formula	symmetry	system	theory	remark	result
orthorhombic Nb3Ru	Immm, #71	-	MS-PBEl	-	mean atomic volume 17 Å³ per atom
triclinic AlPSSe3	P1, #1	-	PBEsol	-	transverse elastic wave velocity in the polycrystal 1.967 km s⁻¹; Debye temperature from elastic wave velocities 223.2 K
cubic MgRh2In	Fm-3m, #225	-	PBEsol	-	N(E) within ~0.2 eV of EF 0.336 states/eV per atom; average Fermi velocity 6.881 10⁵ m/s; polycrystalline shear modulus in the Voigt-Reuss-Hill approximation 78.16 GPa; polycrystalline Young's modulus (Hill) 201.1 GPa; stiffness matrix element C11 231.2 GPa; stiffness matrix element C12 120.0 GPa
SrPdAuSi2	I-4m2	-2.4% uniaxial strain along [110]	vdW-DF2	-	mean atomic volume 21 Å³ per atom
tetragonal AgCd2GaSe4	I-42m, #121	-	r²SCAN	-	mean atomic volume 27 Å³ per atom
cubic gallium niobate	F-43m, #216	-0.75% uniaxial strain along [110]	HSE06	-	calculated minimum direct energy gap 6.566 eV
monoclinic Ru3Rh2Al5	P2/m, #10	on the lattice of Ru3Ni2Al5	r²SCAN	-	average nearest-neighbor distance ⟨dNN⟩ 2.536 angstrom; average Rh-site bond length (14 nearest neighbors) 2.721 angstrom
cubic Mn6InGaC2	Fm-3m, #225	+2% uniaxial strain along [001]	PBEsol	-	calculated energy band gap 0.0 eV
trigonal ScAl5N6	P3m1, #156	+1.5% biaxial strain in the (0001) plane	r²SCAN	-	calculated minimum direct energy gap 3.449 eV
hexagonal KLiTe	P-6m2, #187	-	r²SCAN	-	ρ_calc 3.008 g cm⁻³; average nearest-neighbor distance ⟨dNN⟩ 3.042 angstrom; a-axis lattice constant 4.706 angstrom; length of lattice vector c 4.998 angstrom; average Te-site bond length (3 nearest neighbors) 2.717 angstrom
orthorhombic TaNb3AsSb3	Pmm2, #25	-	HISS+SOC	-	mean atomic volume 20 Å³ per atom
tetragonal Rb2MnCl4Br2	I4/mmm, #139	-	HSE06	-	calculated energy band gap 1.4 eV
orthorhombic Cd2HgZnS4	Pmm2, #25	-	PBEsol	-	hole effective mass (harmonic mean over directions) 0.248 m_e; polycrystalline shear modulus in the Voigt-Reuss-Hill approximation 20.22 GPa; polycrystalline Young's modulus (Hill) 54.92 GPa; frequency of the highest optical mode at Γ in the computed cell 306.4 cm⁻¹; VRH Poisson's ratio 0.358; polycrystalline longitudinal sound velocity 4.074 km s⁻¹
B20 NiSi	P213	-	AM05	-	N(E) within ~0.2 eV of EF 0.333 states/eV per atom
trigonal Hf2PtS6	P-3m1, #164	+2% uniaxial strain along [11-20], other dimensions held	HSE06+D3	-	average nearest-neighbor distance ⟨dNN⟩ 2.476 angstrom; shortest center-to-vertex distance in the S coordination polyhedron 2.382 angstrom; longest center-to-vertex distance in the S coordination polyhedron 2.538 angstrom
orthorhombic Ti2TaMo3	Cmmm, #65	+2% uniaxial strain along [100], other dimensions held	OFR2	-	N(E) within ~0.2 eV of EF 1.515 states/eV per atom; strain energy 4.297 meV/atom; applied uniaxial stress (σ > 0 for tension) 4.855 GPa
hexagonal Ti3Bi	P63/mmc, #194	-	LDA	doubtful: it includes the strain energy of another functional's geometry	formation energy per atom -0.2 eV/atom
tetragonal SrMgO2	P4/nmm, #129	on the lattice of BaMgO2	r²SCAN	doubtful: two programs disagree under PBEsol	static εr 43
trigonal Be4Zn4S5Se3	P3m1, #156	-	r²SCAN	-	mean atomic volume 18 Å³ per atom
tetragonal Al2BP3	I-4m2, #119	+4.5% shear strain between [110] and [001]	r²SCAN	-	strain energy 8.602 meV/atom; shear stress 3.522 GPa
WZn2Ag	P4/mmm	-	HSE06	doubtful	average Fermi velocity 9.020 10⁵ m/s
monoclinic MnGe2I6	C2/m, #12	on the lattice of MgGe2I6	rVV10	without LO-TO splitting	highest Γ-point phonon frequency 164 cm⁻¹
monoclinic Mo2Ta2C3	C2/m, #12	-	HSE06	-	calculated energy band gap 0.0 eV
monoclinic PtCu3	C2/m, #12	on the lattice of PtAu3	MACE-MPA-0 (machine-learned potential)	without LO-TO splitting	highest Γ-point phonon frequency 104 cm⁻¹